Computed values

Crystal, Space group, Functional, Average atomic basin volume of lead from Bader analysis [Å3], Average atomic basin volume of vanadium from Bader analysis [Å3], Average atomic basin volume of phosphorus from Bader analysis [Å3], Average atomic basin volume of oxygen from Bader analysis [Å3]
Pb(VO)2(PO4)2, P21/c, r2SCAN+U, 22.1, 7.6, 2.8, 14.6